- freestanding (110)-oriented cubic Fm-3m HfO2 thin film with a thickness of 5 cation layers, adsorbates: none, symmetry: constrained: HSE06 on r²SCAN+rVV10 geometries (remark: not checked against measurements; keeps its phase only while its symmetry is held) surface energy (mean of both faces) 1.60 J/m2, energy relative to the bulk monoclinic (P21/c) phase 955.5 meV per cation, magnitude of the difference between its faces' vacuum levels 0.00 eV
- a free-standing (100) film of 6 cation layers cut from polar orthorhombic (Pca21) Hf0.5Zr0.5O2, polar axis c, Hf and Zr in alternate planes, 1×2 cell, bare: r²SCAN+rVV10 (remark: not checked against measurements) surface energy (mean of both faces) 1.87 J/m2, energy relative to the bulk monoclinic (P21/c) phase 535.8 meV per cation, energy of the crystal that it was cut from relative to the bulk monoclinic (P21/c) phase 38.7 meV per cation, vacuum level at the polarization's positive face minus that at its negative face -0.19 eV
- slab model of the orthorhombic Pca21 ZrO2 (100) surface (free-standing, 6 cation layers), polar axis [001], HCl-covered surfaces (1 HCl/26 Å² each): LDA on r²SCAN+rVV10 geometries (remark: not checked against measurements) surface energy (mean of both faces, relative to the crystal and free HCl at 0 K) 0.44 J/m2, energy relative to the bulk monoclinic (P21/c) phase and free HCl at 0 K 158.7 meV per cation, energy of the crystal that it was cut from relative to the bulk monoclinic (P21/c) phase 40.1 meV per cation, energy change from the bare film (per HCl taken up, negative if favorable) -2.079 eV
- NbSi2(10-12) surface (space group P6422, #181), outer planes as cut: Si/Si2/Si/NbSi at depths of 0.0/0.5/0.9/1.3 Å: rev-vdW-DF2 (remark: not checked against measurements) surface energy (at mid-range chemical potentials) 2.21 J/m2, surface energy (Si-poor limit) 2.32 J/m2, surface energy (Si-rich limit) 2.09 J/m2
- Mo5Si3(100) surface (space group I4/mcm, #140), outer planes as cut: Mo2/Si2/Mo2/Mo2 at depths of 0.0/0.9/1.4/1.9 Å, axes: 9.7 × 9.7 × 4.9 Å: RPBE//rev-vdW-DF2 (remark: not checked against measurements) surface energy (at mid-range chemical potentials) 2.70 J/m2
- suspended 4-cation-layer-thick TiO2 membrane cut parallel to the (101) plane of anatase (I41/amd), double-sided adsorption, 2 HF per side per (2×1) cell of 39 Å²: one-shot HSE06 on r²SCAN+rVV10 orbitals and geometries (remark: not checked against measurements) surface energy (mean of both faces, relative to the crystal and free HF at 0 K) -0.43 J/m2, energy change from the bare film (per HF taken up, negative if favorable) -1.211 eV
- ZrAl3(101) surface (space group I4/mmm, #139), outer planes as cut: Al/Al/Al/Al at depths of 0.0/0.5/1.0/1.5 Å, number 2 by rising energy of 2 such terminations, which differ deeper down, axes: 4.0 × 4.0 × 17.3 Å: r²SCAN+rVV10//rev-vdW-DF2 (remark: not checked against measurements) surface energy (at mid-range chemical potentials) 1.92 J/m2
- free-standing (100) film of 6 cation layers cut from body-centred tetragonal (P42/mnm) GaN, planes indexed in a 5.5 × 5.5 × 3.2 Å lattice, (2×1) surface mesh, loading of 2 HF/35 Å² on each face: r²SCAN+rVV10 (remark: not checked against measurements) surface energy (mean of both faces, relative to the crystal and free HF at 0 K) -0.63 J/m2, energy relative to the bulk wurtzite (P63mc) phase and free HF at 0 K 12.5 meV per cation, energy of the crystal that it was cut from relative to the bulk wurtzite (P63mc) phase 125.9 meV per cation, energy change from the bare film (per HF taken up, negative if favorable) -2.302 eV
- theta-Al2O3 (001) slab model (space group C2/m, 6 cation layers, no substrate), clean surfaces, biaxial strain ε = -2%, indices of the 11.8 × 2.9 × 5.6 Å bulk cell: r²SCAN on r²SCAN+rVV10 geometries (remark: not checked against measurements) surface energy (mean of both faces, relative to the equally strained crystal) 2.32 J/m2, energy relative to the bulk α (corundum, R-3c) phase without strain 479.9 meV per cation, energy of the equally strained crystal that it was cut from relative to the bulk α (corundum, R-3c) phase without strain 84.3 meV per cation, magnitude of the difference between its faces' vacuum levels 0.00 eV
- Mo3Al(110) surface (space group Pm-3n, #223), outer planes as cut: Mo2/Al2/Mo2/Mo2 at depths of 0.0/0.9/1.8/2.6 Å: RPBE//rev-vdW-DF2 (remark: not checked against measurements) surface energy (at mid-range chemical potentials) 2.51 J/m2
- unsupported (101) slab of rutile SnO2 (space group P42/mnm) containing 4 cation layers, clean slab: one-shot HSE06 on r²SCAN+rVV10 orbitals and geometries (remark: not checked against measurements) surface energy (mean of both faces) 1.63 J/m2, energy relative to the bulk rutile (P42/mnm) phase 693.2 meV per cation